Q: What does DD-PBE0 on HSE06 geometries give for the Be–Ge complex (Be_Al–Ge_Al) in wurtzite AlN (charge -1, spin 1/2, about Cs symmetry, nucleus: Ge with 4 N at 1.95 to 2.00 Å, part of the defect and with the most spin) (remark: this charge is never the stable one; the sign means little, as η is near 1)?
A: The germanium-73 quadrupole coupling constant (QCC) is -18.5 MHz.

Task: estimate the PBEsol on HSE06 geometries result for Mg replacing Ge (Mg_Ge) in quartz-type GeO2 (charge +1, spin 3/2, about C2 symmetry, nucleus: Ge with 4 O at 1.73 to 1.75 Å, 4.03 Å from the atom with the most spin, mean of 2 alike) (remark: a lower, rearranged state exists; the ground state is unsure).
Answer: germanium-73 quadrupole coupling constant (QCC) 10.7 MHz and ∫(ρ↑ − ρ↓) dV over the atom's Voronoi cell -0.004 electrons